Computed values

r²SCAN predicts that the (001) Cs2RbHf3Ge3SbO16 surface in Cc (remark: may be polar) has a surface energy σ of 0.86 J/m^2.
r2SCAN+rVV10 predicts that the (210) double perovskite Cs2AgGaBr6 surface has a surface energy σ of 0.30 J/m^2.
r²SCAN gives the (110) Sc2TcBe surface in Fm-3m a surface energy σ of 1.44 J/m^2.
r²SCAN predicts that the (011) Ca2Sc4O7 surface in P-1 has a surface energy σ of 0.97 J/m^2.
r²SCAN gives the (100) Tb2Fe17C surface in C2/m a surface energy σ of 2.19 J/m^2.
r²SCAN predicts that the (221) surface of L12 AgAu3 in Pm-3m has a surface energy σ of 1.01 J/m^2.
r2SCAN+rVV10 gives the (10-10) HfGe4S6 surface in R3c a surface energy σ of 0.19 J/m^2.
DFT-LDA gives the (111) surface of Ba3P in C2/m a surface energy σ of 0.39 J/m^2.
r²SCAN predicts that the (111) Y3ScO6 surface in Ia-3 has a surface energy σ of 1.05 J/m^2.
r²SCAN predicts that the (0001) LuCuZnAsP surface in P3m1 (remark: may be polar) has a surface energy σ of 0.74 J/m^2.
r2SCAN+rVV10 gives the (20-1) ordered In0.25Ga0.75S surface in P2_1/m a surface energy σ of 0.40 J/m^2.
r2SCAN+rVV10 predicts that the (110) Cs2RbAsTe3 surface in C2/c has a surface energy σ of 0.24 J/m^2.